First-principles data

α-quartz SiO2(10-10) with 7.6 vicinal silanols per nm², etch step (*O)SiF3 + HF(g) → *OH + SiF4(g) (HF breaking the last Si-O back bond, with a neighbouring group of the surface as the proton's relay; once the site has reacted with 2 HF), 1.31 nm² cell / HSE06-D3(BJ)//r²SCAN+rVV10 (remark: not checked against measurements; a better way to the gas may need less; other bonds change too) / energy required to desorb the volatile reaction product: 0.32 eV
W(110) with a terrace Cl coverage of 5.3 nm⁻², etch step *WOCl2 + *Cl → WOCl3(g) (the W is an adatom, and takes Cl from the terrace), cell area 1.13 nm² / RPBE//r²SCAN+rVV10 (remark: not checked against measurements; the open-shell product is less sure) / desorption energy of the gaseous reaction product: 2.59 eV